r2SCAN+rVV10 gives GeF2 (space group Pnma) a stiffness matrix element C11 of 36.2 GPa, a stiffness matrix element C12 of 12.3 GPa, a stiffness matrix element C13 of 8.4 GPa, a stiffness matrix element C22 of 63.5 GPa, a stiffness matrix element C23 of 8.9 GPa and a stiffness matrix element C33 of 30.0 GPa.